First-principles data

1. rock-salt gallium nitride (Fm-3m, No. 225): derived from the RPA on a second structure type (on r2SCAN's orbitals) abs(ΔE_RPA) relative to the zincblende (ZB) phase 464 meV/atom